{"compound": "CaZnGa2Al", "space_group": "I-4m2", "method": "r²SCAN+SOC", "near-Fermi-level density of states (DOS, window half-width ≈ 0.2 eV) [states/eV per atom]": 0.190}
{"compound": "Au", "space_group": "Fm-3m", "system": "-0.75% uniaxial strain along [111]", "experimental value": "unstrained Au (Fm-3m): plasma energy = 9 eV (Drude, interband term separate), plasma energy = 8.6 eV (Drude fit to optical data)", "method": "r2SCAN", "near-Fermi-level density of states (DOS, window half-width ≈ 0.2 eV) [states/eV per atom]": 0.270, "average v_F [10⁵ m/s]": 14.28, "Drude plasma energy ħω_p averaged over directions [eV]": 9.174, "Drude plasma frequency for light polarized in the basal plane [eV]": 9.167, "c-axis unscreened plasma energy [eV]": 9.187, "orientation-averaged ρλ product [10⁻¹⁶ Ω m²]": 8.461}
{"compound": "GdYIr3Ga", "space_group": "R3m", "system": "at 12 GPa", "method": "HSE06", "near-Fermi-level density of states (DOS, window half-width ≈ 0.2 eV) [states/eV per atom]": 0.334, "spin polarisation in the vicinity of the Fermi level [%]": 7.47, "largest local magnetic moment (spin contribution) [μ_B]": 7.089}
{"compound": "iron palladium", "space_group": "I41/amd", "system": "biaxial ε_∥ = +1%, (001) plane", "experimental value": "unstrained FePd (CuAu (L1_0) type, ordered, P4/mmm): ordered moment = 2.9 μB (for Fe, extrapolated to 0 K, neutron diffraction and magnetization)", "method": "OFR2", "near-Fermi-level density of states (DOS, window half-width ≈ 0.2 eV) [states/eV per atom]": 0.929, "average v_F [10⁵ m/s]": 3.085, "spin polarisation in the vicinity of the Fermi level [%]": -71.26, "largest local magnetic moment (spin contribution) [μ_B]": 2.995, "strain energy [meV per atom]": 1.600, "mean in-plane stress σ_∥ (positive = tensile) [GPa]": 2.102}
{"compound": "CdPtSn2O6", "space_group": "Cmmm", "method": "OFR2", "near-Fermi-level density of states (DOS, window half-width ≈ 0.2 eV) [states/eV per atom]": 0.074}
{"compound": "L12 Ni3Fe", "space_group": "Pm-3m", "system": "+2.4% biaxial strain in the (001) plane, other dimensions held", "experimental value": "unstrained Ni3Fe (Cu3Au type, Pm-3m): ordered moment = 2.99 μB (for Fe, ordered state)", "method": "optB88-vdW", "near-Fermi-level density of states (DOS, window half-width ≈ 0.2 eV) [states/eV per atom]": 0.833, "average v_F [10⁵ m/s]": 2.638, "spin polarisation in the vicinity of the Fermi level [%]": -63.37, "largest local magnetic moment (spin contribution) [μ_B]": 2.886, "strain energy [meV per atom]": 16.22, "mean in-plane stress σ_∥ (positive = tensile) [GPa]": 9.075}
{"compound": "InBiO2", "space_group": "P63/mmc", "method": "r2SCAN", "near-Fermi-level density of states (DOS, window half-width ≈ 0.2 eV) [states/eV per atom]": 0.129}
{"compound": "Co3Al", "space_group": "Fm-3m", "method": "HSE06", "near-Fermi-level density of states (DOS, window half-width ≈ 0.2 eV) [states/eV per atom]": 0.445, "spin polarisation in the vicinity of the Fermi level [%]": -46.12, "largest local magnetic moment (spin contribution) [μ_B]": 2.228}
{"compound": "HfCoNiSi3", "space_group": "R3m", "system": "at 8 GPa", "method": "LDA", "near-Fermi-level density of states (DOS, window half-width ≈ 0.2 eV) [states/eV per atom]": 0.348}
{"compound": "CaIn4Zn2", "space_group": "I4/mmm", "method": "HISS", "near-Fermi-level density of states (DOS, window half-width ≈ 0.2 eV) [states/eV per atom]": 0.260}
{"compound": "Ni2In", "space_group": "Fd-3m", "method": "LDA", "near-Fermi-level density of states (DOS, window half-width ≈ 0.2 eV) [states/eV per atom]": 1.305}
{"compound": "LiGaSSe", "space_group": "R3m", "method": "vdW-DF-cx", "near-Fermi-level density of states (DOS, window half-width ≈ 0.2 eV) [states/eV per atom]": 0.107}
{"compound": "LaAu2Cd2", "space_group": "I4/mmm", "method": "PBEsol+SOC", "near-Fermi-level density of states (DOS, window half-width ≈ 0.2 eV) [states/eV per atom]": 0.512}
{"compound": "PdFeOTe", "space_group": "P4/nmm", "method": "HSE06", "remark": "doubtful: it relaxed to a cell whose proportions differ from the given one's by over 8%", "near-Fermi-level density of states (DOS, window half-width ≈ 0.2 eV) [states/eV per atom]": 0.277, "spin polarisation in the vicinity of the Fermi level [%]": -1.32, "Hill shear modulus [GPa]": 24.87, "Young's modulus E in the Hill approximation [GPa]": 67.04, "C11 [GPa]": 161.2, "C12 [GPa]": 118.8}
{"compound": "A15 V3Sb", "space_group": "Pm-3n", "method": "AM05", "remark": "doubtful: the average over energy may be far from the value at the Fermi level itself, and can even change the other way", "near-Fermi-level density of states (DOS, window half-width ≈ 0.2 eV) [states/eV per atom]": 0.633}
{"compound": "Ti2TaMoSi4", "space_group": "Pmm2", "method": "WC", "near-Fermi-level density of states (DOS, window half-width ≈ 0.2 eV) [states/eV per atom]": 0.504}
{"compound": "AgCu4Al3", "space_group": "P3m1", "method": "HSE06", "near-Fermi-level density of states (DOS, window half-width ≈ 0.2 eV) [states/eV per atom]": 0.210}
{"compound": "ZrZnAg", "space_group": "P4/nmm", "method": "LDA", "near-Fermi-level density of states (DOS, window half-width ≈ 0.2 eV) [states/eV per atom]": 0.571}
{"compound": "FeB-type MnB", "space_group": "Pnma", "system": "+2% biaxial strain in the (100) plane", "method": "TM", "near-Fermi-level density of states (DOS, window half-width ≈ 0.2 eV) [states/eV per atom]": 0.369, "spin polarisation in the vicinity of the Fermi level [%]": 21.53, "largest local magnetic moment (spin contribution) [μ_B]": 2.047}
{"compound": "Ag2HgGeS2Te2", "space_group": "Fmm2", "method": "LDA", "near-Fermi-level density of states (DOS, window half-width ≈ 0.2 eV) [states/eV per atom]": 0.090}
{"compound": "ε1-Cu3Ge", "space_group": "Pmmn", "system": "-0.75% biaxial strain in the (001) plane", "method": "MS0", "near-Fermi-level density of states (DOS, window half-width ≈ 0.2 eV) [states/eV per atom]": 0.273}
{"compound": "YTiPt4Al2", "space_group": "P-6m2", "system": "keeping the YScPt4Al2 lattice", "method": "LDA", "near-Fermi-level density of states (DOS, window half-width ≈ 0.2 eV) [states/eV per atom]": 0.652}
{"compound": "rutile NbO2", "space_group": "P42/mnm", "method": "TASK", "near-Fermi-level density of states (DOS, window half-width ≈ 0.2 eV) [states/eV per atom]": 0.437}
{"compound": "BaPdSnSi2", "space_group": "I4mm", "system": "[001], [110] shear strain component = +4.5%", "method": "WC", "near-Fermi-level density of states (DOS, window half-width ≈ 0.2 eV) [states/eV per atom]": 0.365}
{"compound": "BaPdGe3", "space_group": "I4mm", "system": "at 0.5 GPa", "method": "r²SCAN-L", "near-Fermi-level density of states (DOS, window half-width ≈ 0.2 eV) [states/eV per atom]": 0.412}
{"compound": "PtZn2Si", "space_group": "P63/mmc", "method": "r²SCAN+SOC", "near-Fermi-level density of states (DOS, window half-width ≈ 0.2 eV) [states/eV per atom]": 0.198}
{"compound": "Ga3In2P4Sb", "space_group": "Imm2", "system": "keeping the Ga3In2As4Sb lattice", "method": "PBEsol", "near-Fermi-level density of states (DOS, window half-width ≈ 0.2 eV) [states/eV per atom]": 0.046}
{"compound": "TiMoRuPt", "space_group": "Ama2", "method": "SG4", "near-Fermi-level density of states (DOS, window half-width ≈ 0.2 eV) [states/eV per atom]": 0.973}
{"compound": "VTiSi", "space_group": "I4/mmm", "method": "LDA (VWN)", "near-Fermi-level density of states (DOS, window half-width ≈ 0.2 eV) [states/eV per atom]": 0.871}
{"compound": "Ba2YO4", "space_group": "I4/mmm", "system": "keeping the Ba2InO4 lattice", "method": "AM05", "near-Fermi-level density of states (DOS, window half-width ≈ 0.2 eV) [states/eV per atom]": 1.157}
{"compound": "Mg2CoSn", "space_group": "P63/mmc", "system": "-1% [11-20] uniaxial strain", "method": "r2SCAN", "near-Fermi-level density of states (DOS, window half-width ≈ 0.2 eV) [states/eV per atom]": 0.540, "strain energy [meV per atom]": 0.659, "tension-positive uniaxial stress [GPa]": -1.270}
{"compound": "hcp aluminum", "system": "+0.8% [0001] uniaxial strain", "method": "HSE06", "remark": "doubtful: the k-mesh, or the interpolation on it, may be too coarse", "near-Fermi-level density of states (DOS, window half-width ≈ 0.2 eV) [states/eV per atom]": 0.377}